DFT results

loss of the Br ligand from Al(N(CH3)2)Br* to form Al(N(CH3)2)* and Br* on Al-terminated gamma-TiAl(110)
functional: optB88-vdW//rev-vdW-DF2
remark: the same calculation in rev-vdW-DF2 missed its lab check; the top lies below the separated reactants or products
activation barrier relative to the adsorbed reactant: 0.75 eV

MoOCl2(a) → MoCl2(a) + O(a) on the Si-terminated (112) face of the tetragonal polymorph of MoSi2
functional: optB88-vdW//rev-vdW-DF2
remark: the same calculation in rev-vdW-DF2 missed its lab check
activation barrier relative to the adsorbed reactant: 0.28 eV

elementary step CCCC* → CCC* + C* on Al3Ti(110) with Al termination
functional: optB88-vdW//rev-vdW-DF2
remark: the same calculation in rev-vdW-DF2 missed its lab check; the surface itself rearranges
activation barrier relative to the adsorbed reactant: 0.55 eV

reaction Ru(acac)2(CO)2* → Ru(acac)2(CO)* + CO* on Ru(0001) precovered with 5.7 NH per nm², 1.59 nm² cell, acac: acetylacetonate
functional: r2SCAN+rVV10//rev-vdW-DF2
remark: the same calculation in rev-vdW-DF2 missed its lab check on clean surfaces' barriers
activation barrier relative to the adsorbed reactant: 0.14 eV
E_TS(covered) − E_TS(clean), both relative to the gas phase: 0.77 eV

CH3NC(CH3)NCH2(ads) → CH3NC(CH3)NCH(ads) + H(ads) on the Rh(111) surface
functional: r2SCAN+rVV10//rev-vdW-DF2
remark: the same calculation in rev-vdW-DF2 missed its lab check; the slab's lower magnetic state isn't used
activation barrier relative to the adsorbed reactant: 0.59 eV
TS energy vs. gas-phase reactant: -2.85 eV

dissociation of adsorbed SiH3SiH into adsorbed SiH3 and SiH on the Si-terminated Mo5Si3(110) surface
functional: optB88-vdW//rev-vdW-DF2
remark: the same calculation in rev-vdW-DF2 missed its lab check; the saddle is mainly another motion than the bond's breaking
activation barrier relative to the adsorbed reactant: 0.49 eV

the reaction SiFI2* → SiI2* + F* on Si-terminated C54-TiSi2(111)
functional: rev-vdW-DF2
remark: this method missed its lab check
activation barrier relative to the adsorbed reactant: 0.53 eV

reaction Al(dmap)I2* → Al(dmap)I* + I* on Al-terminated θ-CuAl2(001), dmap: 1-dimethylamino-2-propoxide
functional: r2SCAN+rVV10//rev-vdW-DF2
remark: the same calculation in rev-vdW-DF2 missed its lab check
activation barrier relative to the adsorbed reactant: 0.09 eV
TS energy vs. gas-phase reactant: -2.09 eV